Simulation summary

| compound | space group | system | functional | remark | result |
|---|---|---|---|---|---|
| ScO2 | C2/m, No. 12 | substitutional Mg impurity at the Sc site, substitution level 1/8 | r²SCAN | - | substitution energy 4.76 eV |
| Fr4OCl2 | I4/mmm, No. 139 | - | r2SCAN+D4 | - | volume 43.3 Å³/atom |
| Ir2NiGa | Fm-3m | Pt substituting for Ir, 1 in 16 | r2SCAN+rVV10 | - | substitution energy -0.24 eV |
| Y4CuZn2Ga | R-3m | (11-20) surface, 12.4 Å film | MACE-MPA-0 (machine-learned potential) | - | surface energy 1.03 J/m2 |
| Fe4ZrSi2 | P4_2/mnm, No. 136 | (001) facet, 3.7 Å thick film | PBEsol+DMFT | - | largest lasting moment of a d shell in the paramagnet 2.117 μB; largest instantaneous moment of a d shell 2.534 μB |
| SnZn2Pt9 | P4/mmm, No. 123 | substitutional Cu impurity at the Pt site (site 1 of 4), substitution level 1/18 | PBEsol | - | density of states within about 0.4 eV of the Fermi level 0.639 states/eV per atom |
| Nb10Si7 | P-31m, No. 162 | substitutional As impurity at the Si site (6-fold site), substitution level 1/14 | r2SCAN+SOC | - | substitution energy -0.07 eV |
| Sb2S3 | P21/c | sheet, 2 layers | LDA | - | electron affinity 4.05 eV |
| IrNaCs2Cl6 | P-3m1, No. 164 | substitutional O impurity at the Cl site, substitution level 1/18 | HSE06 | - | theoretical widest gap near the Fermi level 2.180 eV; theoretical gap between filled and empty levels 2.180 eV; net spin moment of the cell 1 μB; largest spin moment on one atom 0.549 μB |
| Al2RhLa | Cmcm, No. 63 | (001) facet, 10.9 Å thick film | MACE-MPA-0 (machine-learned potential) | - | surface energy 1.17 J/m2 |
| Rh2OsFeLa4Si8 | Cm, No. 8 | - | MACE-MPA-0 (machine-learned potential) | - | bulk modulus 107 GPa |
| CuCo4Ti | F-43m, No. 216 | substitutional Pt impurity at the Cu site, substitution level 1/4 | OFR2 | doubtful: it includes the strain energy of another functional's geometry | substitution energy -1.11 eV |
| SnRuVTi | F-43m, No. 216 | (110) facet, 8.9 Å thick film | vdW-DF-cx | - | density of states within about 0.2 eV of the Fermi level 0.778 states/eV per atom; spin polarisation near the Fermi level 34.53 %; largest spin moment on one atom 2.470 μB |
| Hg5CdMg2S8 | I-42m, No. 121 | - | PBEsol | doubtful: two programs disagree under PBEsol | volume 24.7 Å³/atom |
| In3Ga5P2As6 | P1 | neutral As-on-P antisite (site 1 of 2), 32-atom cell | HSE06 | - | theoretical widest gap near the Fermi level 0.828 eV; theoretical gap between filled and empty levels 0.828 eV |
| ZnSrSbF | P4/nmm, No. 129 | neutral interstitial O, pure-element reservoirs, 32-atom supercell | PBEsol | - | formation energy -1.99 eV |